DFT results

[r2SCAN] Y8NSe4S3 [R-3m, No. 166]: average partial charge on yttrium by Bader partitioning = 1.71 e, average partial charge on nitrogen by Bader partitioning = -2.18 e, average partial charge on selenium by Bader partitioning = -1.53 e, average partial charge on sulfur by Bader partitioning = -1.78 e
[r2SCAN+rVV10] C9H13FN6O3 [P-1, No. 2]: n-type DOS effective mass = 3.7 m₀, electron effective density of states (Nc) at room temperature = 1.8e+20 cm⁻³, energy distance from the lowest conduction band to the next = 0.01 eV, hole eff. mass = 8.2 m₀, hole density-of-states effective mass = 6.0 m₀, VB effective density of states at room temperature = 3.7e+20 cm⁻³
[HSE06] Fr2LiMoF6 [Fm-3m, No. 225]: calculated smallest valence-to-conduction band separation at the same k-point = 4.86 eV
[r2SCAN shifted to the HSE06 gap + spin-orbit coupling] Li2BeI4 [I-42m, No. 121]: index of refraction at 589 nm for light polarized perpendicular to the c-axis = 1.92, refractive index at 589 nm for light polarized along c = 1.91
[r2SCAN] Sc4GeS3 [I4/mmm]: R(450 nm) = 34 %, R(550 nm) = 35 %, R(633 nm) = 32 %, R(650 nm) = 32 %
[r2SCAN] Ti2Co4GaGe [R-3m]: average partial charge on titanium by Bader partitioning = 1.37 e, average partial charge on cobalt by Bader partitioning = -0.58 e, average partial charge on gallium by Bader partitioning = -0.05 e, average partial charge on germanium by Bader partitioning = -0.37 e
[r2SCAN+rVV10] C14H9Cl2N [P-1]: average partial charge on carbon by Bader partitioning = 0.09 e, average partial charge on hydrogen by Bader partitioning = 0.07 e, average partial charge on nitrogen by Bader partitioning = -1.31 e, average partial charge on chlorine by Bader partitioning = -0.28 e
[r2SCAN+rVV10] Sr4As2N [I4/mmm, No. 139]: plasma frequency = 2.14 eV, vF,rms = 3.26 ×10⁵ m/s, ρ·λ = 36.7 ×10⁻¹⁶ Ω m², smallest intraband plasma frequency = 1.35 eV, largest principal plasma frequency = 2.44 eV, ρλ product along the best axis = 29.2 ×10⁻¹⁶ Ω m²
[r2SCAN+rVV10] LaPaTe4 [P21/m, No. 11]: largest sphere-integrated spin magnetic moment = 1.03 μ_B
[r2SCAN] BaAgF6 [P-1, No. 2]: elastic constant C11 = 83.1 GPa, elastic constant C12 = 30.1 GPa, elastic constant C13 = 27.9 GPa, elastic constant C22 = 54.2 GPa, elastic constant C23 = 37.2 GPa, elastic constant C33 = 64.7 GPa
[r2SCAN] MgIn4 [P4/mmm, No. 123]: V/N = 24.7 A^3/atom
[r2SCAN+rVV10] ScUSe4 [P2/m]: total magnetic moment per atom = 0.00 μB per atom
[r2SCAN] NaBa4CuO4(CO3)2 [I-42m, No. 121]: Ba 5p electron count per atom (filled states) = 5.9, mean energy of the filled barium 5p states measured from the valence band edge = -11.19 eV, Cu 3d electron count per atom (filled states) = 9.0, mean energy of the filled copper 3d states measured from the valence band edge = -3.00 eV, C 2p electron count per atom (filled states) = 1.4, mean energy of the filled carbon 2p states measured from the valence band edge = -6.69 eV
[r2SCAN] Y2Se2S [Cmcm, No. 63]: n-type DOS effective mass = 0.59 m₀, electron effective density of states (Nc) at room temperature = 1.1e+19 cm⁻³, energy distance from the lowest conduction band to the next = 0.63 eV, hole eff. mass = 0.60 m₀, hole density-of-states effective mass = 0.66 m₀, VB effective density of states at room temperature = 1.3e+19 cm⁻³
[HSE06] Rb2Y4Cu4S9 [C2/m, No. 12]: calculated band gap = 1.87 eV
[r2SCAN] Hg2Zn2OF6 [Fd-3m, No. 227]: average partial charge on mercury by Bader partitioning = 1.22 e, average partial charge on zinc by Bader partitioning = 1.52 e, average partial charge on oxygen by Bader partitioning = -0.93 e, average partial charge on fluorine by Bader partitioning = -0.76 e
[r2SCAN] CdP2 [Pna21]: band gap pressure coefficient = 1.9 meV/GPa, calculated band-gap deformation potential dE_g/d ln V = -0.12 eV, calculated rate of change of the minimum vertical gap with the natural logarithm of volume = -1.73 eV, inverse volume compressibility = 61.9 GPa
[r2SCAN+rVV10 shifted to the HSE06 gap] Ca3SnI8 [R-3m]: photon energy hν at the 1 per micron onset of direct absorption = 2.98 eV, calculated absorption edge offset above Eg = 0.29 eV, photon energy hν at the 10 per micron onset of direct absorption = 3.45 eV, α_dir(589 nm) = 0.00 per μm, limiting efficiency of a 0.5-micrometre-thick solar cell based on the direct absorption spectrum = 4.8 %
[r2SCAN] NaMnVS3 [P-1]: heat of formation = -1.17 eV atom⁻¹
[HSE06] CsCdIrBr6 [P312, No. 149]: calculated smallest valence-to-conduction band separation at the same k-point = 3.46 eV, calculated energy gap including spin-orbit interaction = 3.25 eV, calculated min. direct gap (incl. SOC) = 3.27 eV
[r2SCAN] Mg2NiAg [P4/mmm]: R(450 nm) = 69 %, R(550 nm) = 56 %, R(633 nm) = 59 %, R(650 nm) = 61 %
[r2SCAN] Hf4C2S [R-3m]: L* = 72, color coordinate a* = 4, b* = 10, chroma C* = 10
[r2SCAN] Cu5Ge [R32]: L* = 85, color coordinate a* = 3, b* = 4, chroma C* = 5
[r2SCAN+rVV10] La2Sb [I4/mmm, No. 139], 121Sb Mössbauer spectrum: antimony isomer shift referenced to InSb = 1.44 mm/s, signed quadrupole coupling constant (QCC) of Sb = -0.49 mm/s, EFG tensor eigenvalue Vzz for Sb = 1.11 ×10²¹ V/m², η of the EFG at Sb = 0.00